Formula, Case, Method, Remark, Result
B on Si's site with added H near the interface of pseudomorphic Si0.75Ge0.25 on Si(001), "d_int = 3.4 Å (in Si0.75Ge0.25, from interface #1)", HSE06, one site in one model; one charge is only metastable; the passivant doesn't stay bonded at the defect; this method missed its lab check, Fermi level position above the Si0.75Ge0.25 VBM where the stable charge state changes between 0 and -2 0.99 eV
Si vacancy with added H near the interface of SiO2 on Si0.75Ge0.25(001) strained to Si, "d_int = 3.5 Å (in Si0.75Ge0.25, from interface #1)", HISS, one site in one model; one charge is only metastable; the defect moves or rebonds away from this site; the same calculation in HSE06 missed its lab check, Fermi level position above the Si0.75Ge0.25 VBM where the stable charge state changes between +1 and 0 -0.30 eV